Calculated properties

BLYP gives the (001) surface of CaNbO3 in Pnma (8.2 Å film) (remark: doubtful: it includes the strain energy of another functional's geometry) a γ_surf of 1.0 J/m2.